Calculated properties

Si5CGe4 (R3m) / GGA-PBEsol / density of states within about 0.2 eV of the Fermi level 0.091 states/eV per atom
YCoAl2 (Cmcm), uniaxial strain ∥ [100]: +1.5% / HISS / lowest optical phonon at the zone centre (negative if imaginary) 116.5 cm⁻¹
Sr3As2O8 (R-3m) / r2SCAN meta-GGA / volume 14 Å³/atom
CaZn (Cmcm) / HSE06 hybrid DFT / lowest optical phonon at the zone centre (negative if imaginary) 106.0 cm⁻¹
SiO2 (C222_1), under uniaxial strain of +4.5% in the [001] direction, other dimensions fixed / HSE06+BSE (remark: doubtful: the cell's symmetry or starting geometry may have kept it from a lower structure) / binding energy of the lowest direct exciton 1.380 eV / refractive index at 589 nm with excitons 1.540; vs experimental value: unstrained SiO2 (amorphous, silica glass): refractive index 1.459 (fibre); unstrained SiO2 (α-quartz, P3121): exciton binding energy 0.6 eV (single crystal, approximate, absorption edge minus first exciton peak)
CsLiNiF6 (P312) / GGA-PBEsol (remark: without LO-TO splitting) / top optical phonon 640 cm-1
Zr3Ti3Sn2P (P-62m) / PET-OMat-S (machine-learned potential) / volume 20 Å³/atom
ErMnIr4 (F-43m), keeping the ErMnCo4 lattice / GGA-PBEsol / mean distance to the nearest neighbour 2.537 Å / mean distance from the Ir site to its 6 nearest neighbours 2.401 Å
TlSe-type InGaTe2 (I4/mcm), at 4 GPa / vdW-DF3-opt1 / volume 26 Å³/atom
TiIrRuGe (I-4m2) / HSE06 hybrid DFT / density of states within about 0.2 eV of the Fermi level 0.231 states/eV per atom / mean Fermi velocity 7.509 10⁵ m/s / shear modulus (Hill average) 115.3 GPa / Young's modulus (Hill average) 301.4 GPa / elastic constant C11 375.3 GPa / elastic constant C12 223.7 GPa
HfSSe (P3m1), +1% biaxial strain in the (0001) plane / r2SCAN+D3(BJ) / energy relative to the unstrained cell 2.358 meV/atom / mean in-plane stress, positive in tension 1.563 GPa
Sc2TiAlN (P4/mmm) / GGA-PBEsol / bulk modulus 132 GPa
SrSe3 (Pc) / GGA-PBEsol / hole mass (harmonic mean over directions) 0.134 m_e / shear modulus (Hill average) 12.75 GPa / Young's modulus (Hill average) 33.97 GPa / Poisson's ratio (Hill average) 0.332 / longitudinal speed of sound in a polycrystal 3.205 km/s
ScZrZn2 (Fm-3m) / DFT-LDA / density of states within about 0.2 eV of the Fermi level 0.959 states/eV per atom / mean Fermi velocity 2.479 10⁵ m/s
CaMg2N2 (P-3m1), uniaxial strain ∥ [0001]: -2.25% / CHGNet 0.3.0 (machine-learned potential) / energy relative to the unstrained cell 1.966 meV/atom / uniaxial stress, positive in tension -1.856 GPa
CuAlO2 (I-42d) / GGA-PBEsol / energy of formation -1.9 eV/atom